First-principles data

Task: estimate the PBE+D3(BJ) result for a neutral tin-site vacancy in I6Pb2Sn (space group No. 164) (36-atom supercell) (remark: doubtful: the moment doesn't fit the electron count, so bands are partly filled on this k-mesh).
Answer: total spin magnetic moment of the cell 1.642 μ_B and max. atomic spin moment ms 0.123 μ_B